C$_{3}$Hf$_{2}$Zr in #63 by SevenNet-l3i5 (machine-learned potential) → formation energy -0.95 eV/atom
ZrNbTi2Ge2Si6 in C2 by r²SCAN → formation energy -0.47 eV/atom
Hg5S3Se2 in I-4m2 by r²SCAN → formation energy -0.21 eV/atom
MgCr4O7 in C2/c by PBE+U → formation energy -2.17 eV/atom
CsCu$_{2}$I$_{3}$ in #63 by SevenNet-0 (machine-learned potential) (remark: doubtful: it relaxed to a cell whose proportions differ from the given one's by over 8%) → formation energy -0.75 eV/atom
B$_{12}$LaPb in #123 by LDA (remark: doubtful: it includes the strain energy of another functional's geometry) → formation energy -0.19 eV/atom
BrClK$_{2}$O$_{6}$ in #8 by PBE → formation energy -0.76 eV/atom
Ge$_{2}$SbScTe$_{5}$ in #156 by LDA → formation energy -0.41 eV/atom
AsFe$_{2}$O$_{5}$ in #15 by PBE+U → formation energy -1.69 eV/atom
O$_{7}$Sc$_{2}$Ti$_{2}$ in #227 by MACE-MPA-0 (machine-learned potential) → formation energy -3.34 eV/atom
ClCs$_{2}$NRb$_{2}$ in #6 by PBEsol → formation energy -0.31 eV/atom
SrCa2Fe6As6 in C2/m by PBE → formation energy -0.53 eV/atom
Co4B3 in C2/c by PBEsol → formation energy -0.34 eV/atom
MoSe$_{4}$Sn in #164 by rev-vdW-DF2 → formation energy -0.29 eV/atom
GeLa$_{3}$N$_{3}$O$_{2}$ in #42 by AM05 (remark: doubtful: it includes the strain energy of another functional's geometry) → formation energy -1.80 eV/atom
NaO$_{2}$W in #166 by r²SCAN → formation energy -1.69 eV/atom